When a selenium vacancy defect (VSe) in orthorhombic ZnMgSe₂ (Pna2₁) (site 4a at 0.09 0.13 0.38) is calculated with r2SCAN+rVV10 with HSE06 band edges, the unpaired electron count at charge +2 is 0.00, the unpaired electron count at charge 0 is 0.00, the unpaired electron count at charge -1 is 1 and the unpaired electron count at charge -2 is 0.00.